Simulation summary

Task: estimate the RPBE result for a 4-atom Ag cluster on Ru(0001) (unreacted with the surface) (remark: the same calculation in r2SCAN+rVV10 missed its lab check).
Answer: energy of the heaped or upright form less the flat-lying form 0.59 eV